Calculated properties

NaLiSO4 (I-4, no. 82) was studied in RPA@r²SCAN (remark: doubtful: it includes the strain energy of another functional's geometry), where its formation energy per atom equals -2.02 eV per atom.

CoLaMg2Ba (P4/mmm, no. 123) was studied in GGA-PBEsol, where its formation energy per atom equals -0.05 eV per atom.

Within GGA-PBEsol, Au4PdY (F-43m, no. 216) is found to have a formation energy per atom of -0.48 eV per atom.

Ni2CaBaSi2 (P4mm, no. 99) was studied in r2SCAN meta-GGA, where its formation energy per atom equals -0.53 eV per atom.